Calculated properties

We ran PBEsol on VNi5 in P4/mmm (remark: without LO-TO splitting) and found that its highest zone-center phonon is 300 cm-1.

We ran HSE06 on TaNbSi3C5 in P3m1 (remark: without LO-TO splitting) and found that its highest zone-center phonon is 824 cm-1.

When RbLiZnS2 in I-4m2 is calculated with PBEsol (remark: without LO-TO splitting), the highest zone-center phonon is 426 cm-1.

When Co2P2O7 in C2/m is calculated with HSE06 (remark: without LO-TO splitting), the highest zone-center phonon is 1167 cm-1.